First-principles data

1. NiCrSe2 (P21/c): r2SCAN+rVV10 exfoliation energy 22.6 meV/Å², exfoliation energy 67 meV/atom, layer work function 5.21 eV, layer net moment 2 μB per formula unit
2. Ni$_{2}$VTe$_{2}$Se (No. 11): r2SCAN+rVV10 exfoliation energy 20.3 meV/Å², exfoliation energy 64 meV/atom, exfoliation energy from a better stacking 21.1 meV/Å², layer states at Fermi level 0.34 per eV per atom, layer work function 4.87 eV
3. SbBO$_{3}$ (No. 9): r2SCAN+rVV10 exfoliation energy 28.5 meV/Å², exfoliation energy 123 meV/atom, exfoliation energy without relaxing the layer 45.1 meV/Å², layer step in vacuum level 2.18 eV
4. ZrSnSe$_{2}$S$_{2}$ (No. 31): r2SCAN+rVV10 exfoliation energy 16.4 meV/Å², exfoliation energy 67 meV/atom, layer ionisation energy 6.54 eV
5. palladium rhodium telluride (PdRh$_{2}$Te$_{6}$) (No. 162): r2SCAN+rVV10 exfoliation energy 43.7 meV/Å², exfoliation energy 200 meV/atom, layer states at Fermi level 0.43 per eV per atom, layer work function 5.14 eV, layer thickness between outermost nuclei 3.02 Å
6. Ta$_{2}$NiTeSe$_{4}$ (No. 63): r2SCAN+rVV10 exfoliation energy 19.3 meV/Å², exfoliation energy 67 meV/atom, exfoliation energy from a better stacking 20.2 meV/Å², layer states at Fermi level 0.25 per eV per atom, layer band overlap 0.12 eV
7. intermetallic MgBi$_{2}$ (No. 63): r2SCAN+rVV10 exfoliation energy 32.2 meV/Å², exfoliation energy 158 meV/atom, layer states at Fermi level 0.40 per eV per atom, layer work function 3.55 eV, layer thickness between outermost nuclei 2.98 Å
8. MgGa$_{2}$Se$_{2}$S$_{2}$ (No. 166): r2SCAN+rVV10 exfoliation energy 15.6 meV/Å², exfoliation energy 28 meV/atom, layer ionisation energy 5.82 eV, layer electron affinity 3.75 eV, layer thickness between outermost nuclei 9.23 Å
9. Nb$_{3}$TeCl$_{7}$ (No. 164): r2SCAN+rVV10 exfoliation energy 15.2 meV/Å², exfoliation energy 57 meV/atom, layer step in vacuum level 0.27 eV, layer thickness between outermost nuclei 3.71 Å
10. C14H14CoN8O2 (P21/c): r2SCAN+rVV10 exfoliation energy 20.7 meV/Å², exfoliation energy 17 meV/atom, layer ionisation energy 5.41 eV, layer electron affinity 4.22 eV, layer thickness between outermost nuclei 10.62 Å
11. Bi2InTe4 (R-3m): r2SCAN+rVV10 exfoliation energy 19.9 meV/Å², exfoliation energy 47 meV/atom, exfoliation energy from a better stacking 20.8 meV/Å², layer states at Fermi level 0.47 per eV per atom, layer work function 4.77 eV
12. intermetallic BaSrIrCu (No. 160): r2SCAN+rVV10 exfoliation energy 41.4 meV/Å², exfoliation energy 166 meV/atom, layer states at Fermi level 0.72 per eV per atom, layer step in vacuum level 0.01 eV, layer net moment 0.67 μB per formula unit